Calculated properties

## an O vacancy near the interface of amorphous SiO2 on amorphous InGaZnO4 (model 2), 0.5 Å into the amorphous SiO2 from interface 2
HISS results
remark: one site in one model; one charge is only metastable; includes a wider rearrangement of the stack; the same calculation in HSE06 missed its lab check
thermodynamic transition level ε(+2/+1) relative to the valence band maximum of amorphous InGaZnO4: 3.60 eV

## H-decorated O vacancy near the interface of amorphous Al2O3 on amorphous InGaZnO4, z = 0.4 Å into amorphous Al2O3, with z = 0 at interface 2
HISS results
remark: one site in one model; one charge is only metastable; the passivant doesn't stay bonded at the defect; includes a wider rearrangement of the stack; an unsure charge correction; the same calculation in HSE06 missed its lab check
thermodynamic transition level ε(+3/+2) relative to the valence band maximum of amorphous InGaZnO4: 4.89 eV
thermodynamic transition level ε(+3/+1) relative to the valence band maximum of amorphous InGaZnO4: 3.77 eV